## gas-phase silyl group transfer between CoCl2 and SiH4 producing Co(SiH3)Cl and HCl
ωB97X-D3(BJ) results
Co-Si distance (new bond in the first product): 2.40 Å
Co-Si Mayer bond order (new bond in the first product): 0.96
Hirshfeld charge on the Co in the first product: 0.44 e
H-Cl distance (new bond in the second product): 1.28 Å
H-Cl Mayer bond order (new bond in the second product): 0.99